Computed values

The (013) surface of Ag3Au2Sn in Fddd was studied in DFT (r2SCAN), where its workfunction equals 4.63 eV.
Within DFT (r2SCAN), a (11-21)-oriented surface of hexagonal GdCdSn in P-62m, No. 189 is found to have a surface energy γ of 0.71 J m⁻².
Within HSE06+D3, tetragonal Al2PbTe in I-42d, No. 122 is found to have a net magnetization of 0.00 μB/atom.
ZnBeO2 in I-42d was studied in DFT (r2SCAN), where its theoretical energy gap equals 3.37 eV.